Compound & Space group & Theory & net spin moment [μB per atom] \\
\hline
VMnIrGa & I-4m2 & DFT (r2SCAN) & 0.45 \\